Computed values

* CaRhBi2 (P4/nmm, #129): r²SCAN (remark: the magnetic order is undecided) maximum local moment m_max 0.35 Bohr magnetons, magnetization 0.04 T, Fermi-level spin polarization magnitude 11 %, energy of the lowest non-ferromagnetic order relative to the ferromagnetic state 0.0 meV per magnetic atom
* Ho2Ta2C3 (C2/m): r²SCAN (remark: 4f levels left out) calculated band gap 0.00 eV
* BaLaF5 (P4/nmm): r²SCAN bulk modulus K 85 GPa
* Sb8Te3 (R-3m, #166): r2SCAN+D4 V/N 31.8 Å³/atom
* NaBaAs (P-62m, #189): HSE calculated minimum direct band gap 1.36 eV
* Ni2RhP (Cmcm, #63): r²SCAN enthalpy of formation -0.49 eV per atom
* La2Co2O3Se2 (I4/mmm, #139): the RPA on the spins' coupling (on r2SCAN+U's orbitals) energy of antiparallel relative to parallel spins in the random phase approximation -22 meV per magnetic atom
* ScRuGe (P-62m): the RPA on the bulk modulus (on r2SCAN's orbitals) RPA bulk modulus 159 GPa
* Ba2GeAs2 (P21/c): G₀W₀@HSE06 with spin-orbit coupling E_inv (G0W0, negative for inverted bands) 1.47 eV, class margin from G₀W₀ quasiparticle energies 1.47 eV
* Sr3GaN3 (P63/m, #176): HSE06, on r2SCAN's cells dE_g/dP (HSE06) 24.5 meV per GPa, V(dE_g/dV) from HSE06 -1.65 eV
* Cr(BF4)F (C2/c, #15): r2SCAN+U (remark: the magnetic order is undecided) maximum local moment m_max 3.10 Bohr magnetons, magnetization 0.49 T, energy of the lowest non-ferromagnetic order relative to the ferromagnetic state 0.0 meV per magnetic atom
* (0001)-oriented Sc5MgCo4 surface (R-3m, #166): r²SCAN surface energy per unit area 1.24 J/m^2
* (010)-oriented Mg2Cd3TeS4 surface (Cmc21, #36): r²SCAN surface energy per unit area 0.44 J/m^2
* scheelite strontium tungstate (I41/a, #88): r2SCAN+U crystal density 6.33 g/cm3, energy relative to competing phases -115 meV atom⁻¹ [observed: density 6.372 g/cm³ (tetragonal, X-ray)]
* KLiBeF4 (P63, #173): diffusion Monte Carlo on cohesion (with LDA's fixed nodes) DMC cohesive energy 4.72 eV per atom
* TiV2O7 (Pa-3, #205): r2SCAN+U V/N 15.8 Å³/atom